First-principles data

- densified amorphous SiO2 network, one N2 molecule, at one cell's bottleneck, in a ring of 9 Si and 9 O atoms, centred 2.12 Å from the nearest atom of the undisturbed glass, closest contact N to O 2.42 Å: transition-state theory on r2SCAN+rVV10 (remark: not checked against measurements; the glass is a bond-switching model; uncertain by an order of magnitude or more; a real film may be far more permeable) log_10 of the 25 °C dilute-gas permeability through that cell, expressed in mol s⁻¹ m⁻¹ Pa⁻¹ -50.8, log_10 of the 200 °C dilute-gas permeability through that cell, expressed in mol s⁻¹ m⁻¹ Pa⁻¹ -37.8, log_10 of the 400 °C dilute-gas permeability through that cell, expressed in mol s⁻¹ m⁻¹ Pa⁻¹ -31.2, log_10 of the 900 °C dilute-gas permeability through that cell, expressed in mol s⁻¹ m⁻¹ Pa⁻¹ -24.4